DFT results

r2SCAN gives V3CrAsSe3 (Pm, no. 6) a formation energy of -0.8 eV/atom.

PBE predicts that La2MgGeO6 (R-3) has a formation energy of -2.8 eV/atom.

PBE gives BeLiN (Pnma, no. 62) a formation energy of -0.8 eV/atom.

PBE gives L12 Pt3Cr a formation energy of -0.3 eV/atom.

r²SCAN+rVV10 predicts that Sr2OI3 (I4/m) has a formation energy of -1.9 eV/atom.

r2SCAN predicts that GaAgB4S8 (P-4, no. 81) has a formation energy of -0.4 eV/atom.

r2SCAN gives B2O3 (Cc, no. 9) a formation energy of -2.5 eV/atom. Measurements on B2O3 (phase not stated) find a formation enthalpy of -1263.6 kJ/mol (298 K).

r2SCAN gives TlS (R3m, no. 160) a formation energy of -0.3 eV/atom. In experiments on TlS (I4/mcm), the formation enthalpy is -52.72 kJ/mol (298 K).

r2SCAN predicts that Co6H (R-3, no. 148) has a formation energy of 0.0 eV/atom.

PBE gives Ga8Ni7 (R3, no. 146) a formation energy of -0.4 eV/atom.

r²SCAN+rVV10 gives Mg2LiPCl2 (P-3m1, no. 164) a formation energy of -1.6 eV/atom.

r²SCAN+rVV10 predicts that CsNO3 (P6_3mc, no. 186) has a formation energy of -1.1 eV/atom. As measured, CsNO3 (P31) has a formation enthalpy of -506 kJ/mol (298 K).